Computed values

According to r2SCAN+rVV10, a wurtzite Al<sub>0.67</sub>Sc<sub>0.33</sub>N(0001) capacitor with short-circuited Pt(111) electrodes (8 cation planes thick, ordered alloy with zigzag chains of the rarer cation, fcc Pt strained to fit the film, abrupt single-domain model, polarized from bottom to top, with one N vacancy in the layer of cation plane 4 from the bottom, one per 55 Å², neutral cell) (remark: not checked against measurements) has a distance from the emptied site to the nearest Sc (after relaxation) of 2.09 Å, a distance from the emptied site to the nearest N (after relaxation) of 2.99 Å and a distance from the emptied site to the nearest Al (after relaxation) of 1.92 Å.